Calculated properties

GW (G₀W₀@r²SCAN) run on Ga8SbP7 (F-43m, no. 216), start: r²SCAN finished: calculated band-gap energy = 1.70 eV
DD-r²SCANH with spin-orbit coupling run on Sr2ZnS3 (Pnma, no. 62) finished: calculated band-gap energy = 4.03 eV